Computed values

interstitial H near the interface of Al2O3 on Al0.25Ga0.75N(0001), 4.6 Å into the Al0.25Ga0.75N from interface 1, the Ga face, (0001), of Al0.25Ga0.75N against Al2O3, bonded to 1 N at charge +1, bonded to 1 Al + 2 Ga at charge -1; TASK (remark: one site in one model; shallow levels aren't counted; its depth differs with its charge); lowest-energy charge state with the Fermi level at the Al0.25Ga0.75N valence band edge 1 e; stable charge state at the CBM of Al0.25Ga0.75N -1 e
near-interface V_N, Si3N4 on the polar faces of Al0.25Ga0.75N, 2.3 Å into the amorphous Si3N4 from interface 2, the N face, (000-1), of Al0.25Ga0.75N against Si3N4, at a site bonded to 3 Si; DFT-r2SCAN (remark: one site in one model; shallow levels aren't counted; includes a wider rearrangement of the stack; the defect moves or rebonds away from this site); lowest-energy charge state with the Fermi level at the Al0.25Ga0.75N valence band edge 3 e; stable charge state at the CBM of Al0.25Ga0.75N -1 e
Ga DB backed by three N atoms near the interface of SiO2 with the polar faces of Al0.25Ga0.75N, 0.5 Å into the Al0.25Ga0.75N from interface 1, the metal face, (0001), of Al0.25Ga0.75N against SiO2; HISS (remark: one site in one model; shallow levels aren't counted); lowest-energy charge state with the Fermi level at the Al0.25Ga0.75N valence band edge 1 e; stable charge state at the CBM of Al0.25Ga0.75N -1 e